Calculated properties

Q: What does HSE06 hybrid DFT give for H interstitial near the a-Al2O3/β-Ga2O3(-201) interface (4.2 Å into the amorphous Al2O3 from interface 2, bonded to 1 O at charge +1, bonded to 2 Al at charge -1) (remark: one site in one model; a metastable level; its depth differs with its charge; this method missed its lab check; includes rebonding)?
A: The vertical level above valence band of β-Ga2O3 (charge -1 to 0) is 0.97 eV, the relaxation energy after the vertical transition (charge -1 to 0) is 2.43 eV and the mass-weighted displacement ΔQ between the charge states (0/-1) is 5.2 amu^½ Å.